First-principles data

DFT (r2SCAN) predicts that Br substituting for S (next to 2 Ca and 4 Sn) in CaSn3S4 [Cmmm] (1 in 16) (remark: doubtful: the cells may differ in a second way, such as a distortion that only some of them made, so their differences needn't come from the stated change) has a substitution energy E_sub of 0.57 eV.
DFT-PBEsol predicts that a Se-for-Bi substitution (Se_Bi) in MgAgBi [P4/nmm] (1 in 8) has a substitution energy E_sub of -0.50 eV.
hybrid DFT (HSE06) gives a Mg-for-Al substitution (Mg_Al) (site 3 of 3) in In2Ga2Al3As7 [Cm] (1 in 9) (remark: doubtful: it includes the strain energy of another functional's geometry) a substitution energy E_sub of 0.91 eV.
hybrid DFT (HSE06) predicts that a Pd-for-Au substitution (Pd_Au) in Ti6PtAu [Pm-3] (1 in 4) (remark: doubtful: it includes the strain energy of another functional's geometry) has a substitution energy E_sub of -0.06 eV.
OFR2 predicts that a Rb-for-Fr substitution (Rb_Fr) in Fr2MoAgBr6 [Fm-3m] (1 in 8) (remark: doubtful: it includes the strain energy of another functional's geometry) has a substitution energy E_sub of 0.15 eV.
DFT-PBEsol gives an Al-for-Mg substitution (Al_Mg) in MgAuAg3 [C2/c] (1 in 6) a substitution energy E_sub of 0.43 eV.
DFT-PBEsol predicts that an In-for-Zn substitution (In_Zn) in Ag4Zn [C2/m] (1 in 7) has a substitution energy E_sub of 0.04 eV.
DFT-PBEsol gives P substituting for N in V3Ga2N [P4132] (1 in 4) a substitution energy E_sub of 1.63 eV.
hybrid DFT (HSE06) predicts that a Zn-for-Pt substitution (Zn_Pt) in skutterudite ThPt4Ge12 (1 in 8) has a substitution energy E_sub of 2.20 eV.
HSE06+D3(BJ) predicts that a Zn-for-Ga substitution (Zn_Ga) (site 2 of 3) in In3Ga3S2Te4 [Cm] (1 in 9) (remark: doubtful: it includes the strain energy of another functional's geometry) has a substitution energy E_sub of 0.98 eV.
r2SCAN+SOC gives a Ga-for-Cd substitution (Ga_Cd) in CdZn3Te4 [R3m] (1 in 4) (remark: doubtful: it includes the strain energy of another functional's geometry) a substitution energy E_sub of 1.18 eV.
PET-OMAD-S (machine-learned potential) gives a P-for-As substitution (P_As) in a sheet of tin monoarsenide (1 in 18) a substitution energy E_sub of 0.15 eV.
hybrid DFT (HSE06) gives a Cr-for-Te substitution (Cr_Te) (3-fold site) in β-arsenic(III) telluride (1 in 21) (remark: doubtful: it includes the strain energy of another functional's geometry) a substitution energy E_sub of 0.40 eV.
PET-OMat-S (machine-learned potential) gives a Sn-for-Ga substitution (Sn_Ga) (11-fold site) in Mg7Ga4 [P-6m2] (1 in 12) a substitution energy E_sub of 0.07 eV.
PET-OMat-S (machine-learned potential) predicts that a Zn-for-Sn substitution (Zn_Sn) (site 1 of 2) in TiPt12Sn3 [P4/mmm] (1 in 6) has a substitution energy E_sub of -0.14 eV.
vdW-DF2 predicts that an In-for-Tl substitution (In_Tl) (site 1 of 2) in FrTl3I4 [Cmmm] (1 in 12) (remark: doubtful: it includes the strain energy of another functional's geometry) has a substitution energy E_sub of 0.20 eV.
PET-MAD-S 1.6 (machine-learned potential) gives a Hf-for-Mo substitution (Hf_Mo) (site 1 of 5) in TaWMo5 [I4mm] (1 in 25) a substitution energy E_sub of 0.43 eV.
AM05 predicts that a Sn-for-Sb substitution (Sn_Sb) in LiCu2SbSe4 [I-42m] (1 in 4) (remark: doubtful: it includes the strain energy of another functional's geometry) has a substitution energy E_sub of -0.81 eV.
DFT-PBEsol predicts that a Mo-for-Si substitution (Mo_Si) in dimagnesium silicate [Cmc2_1] (1 in 6) has a substitution energy E_sub of 3.66 eV.
DFT-PBEsol gives a Sn-for-Nb substitution (Sn_Nb) (site 2 of 2) in Nb2MoO8 [P1] (1 in 6) a substitution energy E_sub of 5.84 eV.
hybrid DFT (HSE06) predicts that a Co-for-Fe substitution (Co_Fe) in FeIrO4 [I4_1md] (1 in 4) (remark: doubtful: the cell isn't fully relaxed) has a substitution energy E_sub of 0.23 eV.
hybrid DFT (HSE06) gives an Au-for-W substitution (Au_W) in tetragonal tungstic oxide [P4/ncc] (1 in 8) (remark: doubtful: the run may have ended in a false, metastable or unconverged electronic or spin state) a substitution energy E_sub of 13.93 eV.
r2SCAN+D3(BJ) predicts that a Te-for-Se substitution (Te_Se) (site 1 of 2) in NbSe2Br2 [C2/m] (1 in 20) has a substitution energy E_sub of 0.51 eV.
hybrid DFT (HSE06) predicts that Mg substituting for Pt in Pt [Fm-3m] (1 in 27) has a substitution energy E_sub of -3.05 eV.